DFT results

We ran PBEsol on HSE06 geometries on the Mg_Ga–Mg_Ga complex in wurtzite gallium nitride (charge -1, spin 1/2, about Cs symmetry, nucleus: Ga with 4 N at 1.93 to 1.96 Å, 4.96 Å from the atom with the most spin, mean of 2 alike) and found that its C_Q(⁶⁹Ga) is -6.27 MHz and its Voronoi atomic spin population ρ is 0.002 electrons.